1. a-In2O3, In atom (bonded to 6 O; 2.70 Å from the defect) at interstitial H (charge +1; as a hydroxyl; nearest metals In at 2.5 Å, In at 2.5 Å, In at 2.6 Å, In at 2.7 Å and In at 2.8 Å): r2SCAN (remark: such values missed their lab check, which had only other elements; a learned potential made the glass) indium-115 quadrupolar coupling C_Q 211 MHz, electric-field-gradient (EFG) asymmetry η 0.08